{"compound": "hydrogenated amorphous silicon carbon nitride (SiCN:H) with 21 at.% H (model composition Si46N32C26H28)", "system": "reaction Si-C + H2 → Si-H + H-C of one molecule with one Si-C bond, at one 1.9 Å bond picked for a low product, with the attacked Si bonded to 2 N and 2 C, and the leaving C to 3 Si at angles of 110° and 117° to the bond, at the transition state", "method": "r²SCAN+rVV10", "remark": "the glass is a bond-switching model; other bonds change too", "Bader effective charge of the Si being attacked [e]": 2.80, "Bader charge q(C) of the leaving atom [e]": -2.56, "Bader charge on the attacking H atom of the molecule [e]": 0.04, "AIM charge on the hydrogen atom being transferred [e]": -0.14}